Calculated properties

With AM05, we obtain for the (100) surface of Ni5In in Cmmm (7.3 Å film) a total magnetic moment per atom of 0.26 Bohr magnetons per atom.
With r2SCAN meta-GGA, we obtain for Cs2Sr4BiSbO10 in C2/m an enthalpy of formation of -2.29 eV/atom.
Calculations on B5N4P(100) surface in I-4 (6.0 Å film) with r2SCAN+D4 yield a surface energy per unit area of 3.06 J m⁻².
With DFT (PBEsol), we obtain for the V_Ga[0] defect (next to 1 As and 3 P) in Ga6P5As in P2 (24-atom cell, from the pure elements) (remark: doubtful: it relaxed to a cell whose proportions differ from the given one's by over 8%) an E_form of 3.86 eV.
Calculations on Cs2N3Br in P4/mbm with HSEsol yield a theoretical Eg of 5.04 eV.
With r2SCAN meta-GGA, we obtain for Y2Se3 (yttrium(III) selenide) in Fddd an atomic volume of 29.1 Å³ per atom.
Calculations on MnRuNiGa in F-43m with HISS yield a theoretical Eg of 0.00 eV.
Calculations on Y6C2N in C2/m with DFT (PBEsol) yield a density of states N(E) averaged over approximately EF ± 0.2 eV of 0.906 states/eV per atom, a GH of 31.68 GPa, an E_VRH of 82.65 GPa, an isotropic Poisson ratio (VRH) of 0.304, an aggregate compressional wave velocity VP of 4.797 km s⁻¹ and a vt (polycrystal) of 2.544 km s⁻¹.
With r2SCAN meta-GGA, we obtain for Sc2ZrTi3Mn2P4 in Cm (remark: doubtful) a mean interatomic distance between zirconium and its 5 nearest neighbouring atoms of 2.652 angstrom and a mean interatomic distance between manganese and its 5 nearest neighbouring atoms of 2.600 angstrom.
Calculations on the V_Au[0] defect (site 5 of 5) in Au5In6Sb4 in P1 (30-atom cell, from the pure elements) with HSE06 hybrid DFT (remark: doubtful: it includes the strain energy of another functional's geometry) yield an E_form of 1.04 eV.
Calculations on the V_In[0] defect in Ti6InBi in Pm-3 (32-atom cell) with r2SCAN meta-GGA yield an average outward breathing displacement of the defect's nearest neighbours of -0.078 angstrom and a largest host-atom relaxation distance of 0.082 angstrom.
Calculations on the (010) surface of Hf3NbCN2 in Imm2 (11.3 Å film) with HSE06 hybrid DFT yield a density of states N(E) averaged over approximately EF ± 0.2 eV of 0.376 states/eV per atom.